Calculated properties

When the etch step (*Ge)2(*GeF)GeF + Cl(g) → (*Ge)2GeClF + *GeF• (Cl• breaking the Ge-Ge dimer bond) on Ge(100)-(2×1) passivated with one F per dimer atom (two per dimer) (periodic surface cell, 1.28 nm² in area) is calculated with RPBE//r2SCAN+rVV10 (remark: not checked against measurements; without the halogen atom's spin-orbit coupling), the ΔE_rxn (separated reactants → product) is -1.87 eV. We ran r2SCAN+rVV10 on the reaction O-H* + ZrCp(NMe2)3 → O-Zr(C5H5)(NMe2)2* + HNMe2 (first ligand exchange) on chlorinated α-Al2O3(0001), with 5.1 terminal Cl and 5.1 bridging OH per nm² (1.37 nm² cell) (remark: this method missed its lab check on barriers; a higher saddle may lie on the way; a lower path may exist; the saddle covers only a later part of the step) and found that its barrier height with respect to an intermediate is 4.51 eV and its saddle-point energy relative to the separated reactants is 1.73 eV. We ran r2SCAN+rVV10 on the ligand transfer F* + Ga(NMe2)3 → NMe2* + GaF(NMe2)2, which hands NMe2 to a top Ga atom (originally bonded to 3 F and 2 O) on fluorinated β-phase Ga2O3(010) with 11.6 F per square nanometre (periodic surface cell, 1.37 nm² in area) (remark: the surface is metastable, as it has a lower form) and found that its QTAIM charge of the reacting F atom in the transition state is -0.73 e and its QTAIM charge of the reacting N atom in the transition state is -1.18 e. We ran rev-vdW-DF2 on the band of the torsion of OH bonded to Si (one mode per cell) at the reacting site after the step O-H* + Hf(OiPr)4 → O-Hf(OiPr)3* + iPrOH on (101) surface of α-cristobalite SiO2 with 4.9 Q³ silanols/nm² (computational cell 1.6 nm² in area) (remark: such values missed their lab check in r2SCAN+rVV10; the product may have lower forms) and found that its ν̃_harm is 800 cm-1. When a vacancy on the Si sublattice in zircon-type hafnium silicate (charge +2, spin 2, about Cs symmetry, nucleus: Si with 5 O at 1.65 to 1.86 Å, part of the defect, 3.28 Å from the atom with the most spin) is calculated with DD-PBE0 on HSE06 geometries (remark: a lower, rearranged state exists; the state is in doubt), the site spin magnetisation (Voronoi-cell integration) is -0.025 electrons. We ran rev-vdW-DF2 on an ordered monolayer of the alkyne C12H5F17 (R-C≡CH → RCC* + ½ H2, R = 1H,1H,2H,2H-perfluorodecyl) on clean Co(0001) single-crystal surface (grafting density 3.17 molecules/nm², 1 per simulation cell) and found that its total number of gauche linkages in the tails is 0 per cell, its mean number of adsorbate–substrate bonds is 6 per molecule and its mean C_ads–Co_surf bond length is 2.01 Å. When an O vacancy with added 2 H (charge +2; 0.7 Å into the amorphous SiO2 from the interface; nearest its centre are Si at 1.0 Å, O at 1.2 Å and H at 1.6 Å) in a stack of orthorhombic-phase (100) Hf0.5Zr0.5O2 on top of a-SiO2 is calculated with PBEsol on HSE06 geometries (remark: atoms' shifts narrowly missed their lab check; one small model of the interface; the alloy is an ordered stand-in; includes a wider rearrangement of the stack), the defect-induced initial-state Hf 4f core-level shift for one atom 3.2 Å from the defect center is 0.33 eV, the change in O 1s binding energy on introducing the defect (initial-state model, single-atom value, 3rd highest among 3 kinds of site 3.5 Å from the defect centre) is 0.35 eV, the initial-state O 1s BE shift due to the defect for the atom with the 2nd highest of 3 distinct values 3.5 Å from its center is 0.68 eV, the defect-induced initial-state O 1s binding-energy shift for one atom 3.5 Å from the defect center (highest value among 3 site types at that distance) is 0.74 eV, the defect-induced initial-state O 1s core-level shift for one atom 3.6 Å from the defect center is 0.67 eV and the defect-induced ΔE_B(O 1s) (initial state, averaged over 2 atoms 3.7 Å from the defect center) is 0.48 eV. We ran GGA-PBEsol on Mg/Ge co-doped zinc-blende GaN (8.33% Mg and 8.33% Ge, as fractions of cation sites) (unstressed, disorder represented by a single Ga40Mg4Ge4N48 quasirandom cell) (remark: not checked against measurements) and found that its relative energy with respect to the wurtzite phase is -2.0 meV per formula unit.